Computed values

Within revTPSS, Mg₂Ti₃In (Amm2, No. 38) is found to have an average DOS within approximately ±0.4 eV of the Fermi level of 1.047 states/eV per atom. Within r2SCAN, TiNb₃ (Fm-3m, No. 225) is found to have an average DOS within approximately ±0.4 eV of the Fermi level of 1.594 states/eV per atom. Within rSCAN, Hf₃Zr₃CoAlIn (P-6, No. 174) is found to have an average DOS within approximately ±0.4 eV of the Fermi level of 0.947 states/eV per atom. A lutetium dopant on a lanthanum site (LuLa) in LaRuGeSi₂ (I4mm, No. 107) (1 of 9 replaced) was studied in optB86b-vdW, where its average DOS within approximately ±0.4 eV of the Fermi level equals 0.378 states/eV per atom. Sr₃Ni₄Sb₄ (I-42m, No. 121) was studied in SOGGA, where its average DOS within approximately ±0.4 eV of the Fermi level equals 0.667 states/eV per atom. Within HSE06, a molybdenum dopant on a titanium site (MoTi) in ZrTi₂Ni₉ (C2/m, No. 12) (1 of 6 replaced) is found to have an average DOS within approximately ±0.4 eV of the Fermi level of 0.231 states/eV per atom. Within PBEsol, Ca₂AgGa₆Sn (P-4m2, No. 115) is found to have an average DOS within approximately ±0.4 eV of the Fermi level of 0.259 states/eV per atom. Within HSE06, neutral interstitial boron (Bᵢ) in Ca₂Rh₃As (R-3m, No. 166) (24 atoms per supercell) is found to have an average DOS within approximately ±0.4 eV of the Fermi level of 0.335 states/eV per atom. Within HSE03, a neutral zinc-on-ruthenium antisite defect (ZnRu) in RuZnSn₄ (I4/mcm, No. 140) (24 atoms per supercell) is found to have an average DOS within approximately ±0.4 eV of the Fermi level of 0.372 states/eV per atom. Within r2SCAN, Pt₇Ag₅ (Cm, No. 8) is found to have an average DOS within approximately ±0.4 eV of the Fermi level of 0.801 states/eV per atom. Within r2SCAN+rVV10, a palladium dopant on a cobalt site (PdCo) (site 4 of 4) in Co₈Ge₅Si₃ (R3, No. 146) (1 of 16 replaced) is found to have an average DOS within approximately ±0.4 eV of the Fermi level of 0.353 states/eV per atom. Within rVV10+U, neutral interstitial oxygen (Oᵢ) in YNi₃Zn₂ (Cmmm, No. 65) (36 atoms per supercell) is found to have an average DOS within approximately ±0.4 eV of the Fermi level of 0.531 states/eV per atom.